{"formula": "ordered MgS0.25Se0.25Te0.5", "sg": "Aem2, orthorhombic", "xc": "DFT (LDA)", "formation energy [eV per atom]": -1.04}
{"formula": "Sc2HfO5", "sg": "Cmc2_1, orthorhombic", "xc": "MACE-MPA-0 (machine-learned potential)", "formation energy [eV per atom]": -3.72}